Li₃Cr₃NiO₈ in #166 | PBE+U | highest spin magnetic moment among all atomic sites 2.920 μ_B
Sr₂BiCrO₅ in #46 | PBE+U | highest spin magnetic moment among all atomic sites 2.990 μ_B
MgNi₂V₂O₈ in #14 | PBE+U | highest spin magnetic moment among all atomic sites 1.780 μ_B
Ca₂MnSi₂O₇ in #113 | PBE+U | highest spin magnetic moment among all atomic sites 4.590 μ_B